Calculated properties

Ge2IrLa2Rh (space group Pmc21, orthorhombic)
functional: r²SCAN
unscreened plasma energy of free electrons: 3.00 eV
least unscreened plasma energy over polarisations: 2.75 eV
lowest plasmon: 14.46 eV
sunlight absorbed by an opaque piece: 45 %
daylight through a 10 nm film: 29 %
width of hyperbolic range: 0.00 eV

Cu2Mg6Rh (space group P-3m1, trigonal)
functional: r²SCAN
unscreened plasma energy of free electrons: 6.51 eV
least unscreened plasma energy over polarisations: 6.16 eV
lowest plasmon: 12.43 eV
plasmonic quality −ε1/ε2 at 633 nm: 0.80
sunlight absorbed by an opaque piece: 25 %
daylight through a 10 nm film: 23 %

vanadium metal (V) (space group P63/mmc, hexagonal)
functional: r²SCAN
unscreened plasma energy of free electrons: 2.45 eV
least unscreened plasma energy over polarisations: 2.11 eV
lowest plasmon: 11.22 eV
plasmonic quality −ε1/ε2 at 633 nm: 0.20
sunlight absorbed by an opaque piece: 36 %
daylight through a 10 nm film: 14 %
expt.: V (Im-3m): plasma energy 5.2 eV

AgIn4Ni (space group P4/mmm, tetragonal)
functional: r²SCAN
unscreened plasma energy of free electrons: 6.96 eV
least unscreened plasma energy over polarisations: 6.34 eV
lowest plasmon: 11.35 eV
plasmonic quality −ε1/ε2 at 633 nm: 0.03
sunlight absorbed by an opaque piece: 26 %
daylight through a 10 nm film: 13 %

La3Mg3PtIn2 (space group P-62m)
functional: r²SCAN
unscreened plasma energy of free electrons: 2.48 eV
lowest plasmon: 11.61 eV
plasmonic quality −ε1/ε2 at 633 nm: 0.04
sunlight absorbed by an opaque piece: 43 %
daylight through a 10 nm film: 25 %
width of hyperbolic range: 0.00 eV

Ca3Ga2Sn2 (space group Immm, orthorhombic)
functional: r²SCAN
unscreened plasma energy of free electrons: 2.71 eV
least unscreened plasma energy over polarisations: 1.45 eV
lowest plasmon: 1.02 eV
width of clear window above plasmon: 0.00 eV
sunlight absorbed by an opaque piece: 55 %
daylight through a 10 nm film: 23 %

Pd6Sb2Se (space group P-62m, hexagonal)
functional: r²SCAN
unscreened plasma energy of free electrons: 4.36 eV
lowest plasmon: 13.77 eV
plasmonic quality −ε1/ε2 at 633 nm: 0.19
sunlight absorbed by an opaque piece: 39 %
daylight through a 10 nm film: 30 %
width of hyperbolic range: 0.00 eV

CoPRu (space group F-43m, cubic)
functional: r²SCAN
unscreened plasma energy of free electrons: 5.12 eV
lowest plasmon: 22.19 eV
plasmonic quality −ε1/ε2 at 633 nm: 0.26
sunlight absorbed by an opaque piece: 36 %
daylight through a 10 nm film: 30 %
mean interband ε2 from 800 to 2500 nm: 37

CoU (space group I213, cubic)
functional: r²SCAN
unscreened plasma energy of free electrons: 1.46 eV
lowest plasmon: 15.93 eV
sunlight absorbed by an opaque piece: 36 %
daylight through a 10 nm film: 9 %
mean interband ε2 from 800 to 2500 nm: 62

CoHfNiTi (space group F-43m, cubic)
functional: r²SCAN
unscreened plasma energy of free electrons: 4.34 eV
lowest plasmon: 14.75 eV
sunlight absorbed by an opaque piece: 45 %
daylight through a 10 nm film: 30 %
mean interband ε2 from 800 to 2500 nm: 35

Al2CoMn (space group P4/mmm, tetragonal)
functional: r²SCAN
unscreened plasma energy of free electrons: 4.61 eV
least unscreened plasma energy over polarisations: 4.07 eV
lowest plasmon: 18.90 eV
sunlight absorbed by an opaque piece: 49 %
daylight through a 10 nm film: 25 %
width of hyperbolic range: 0.00 eV

Au2PdZn4 (space group Cmmm, orthorhombic)
functional: r²SCAN
unscreened plasma energy of free electrons: 7.03 eV
least unscreened plasma energy over polarisations: 6.76 eV
plasmonic quality −ε1/ε2 at 633 nm: 1.9
sunlight absorbed by an opaque piece: 22 %
daylight through a 10 nm film: 40 %
width of hyperbolic range: 0.00 eV